Calculated properties

With rev-vdW-DF2, we obtain for NiI on Ni-terminated δ-Ni2Si(100), axes b < a < c a minimum adsorbate–surface Ni–Si distance of 2.26 Å, a shortest Ni-Ni bond length at the adsorbate/surface interface of 2.49 Å, a minimum adsorbate–surface I–Ni distance of 2.66 Å and a Ni–I bond length in the adsorbate of 2.54 Å.

With optB88-vdW//rev-vdW-DF2, we obtain for AlH(CH3)2 adsorbed on Al-terminated θ-CuAl2(001) precovered with 2.2 acac per nm² (1.83 nm² cell, acac: acetylacetonate) (remark: the same calculation in rev-vdW-DF2 missed its lab check on clean surfaces; the surface itself rearranges; the layer rearranges into a lower form than its reference; the clean surface's cell may differ in width) a ΔΔE_ads vs. clean surface (positive = weaker binding) of 0.11 eV.

Calculations on the gas-phase pre-insertion complex of WOCl4 and SiH2 leading to WO(SiH2Cl)Cl3 (spin multiplicity 1) with r2SCAN-D4//ωB97X-D3(BJ) (remark: not checked against measurements) yield an enthalpy change from the free reactants at 298 K of -97.7 kJ mol⁻¹.

Calculations on the gas-phase reaction AsH2(NEt2) → AsH + HNEt2 with r2SCAN-D4//PBE0-D3(BJ) (remark: not checked against measurements; the products need a change of spin) yield an enthalpy of activation at 298 K (one step) of 156.9 kJ mol⁻¹.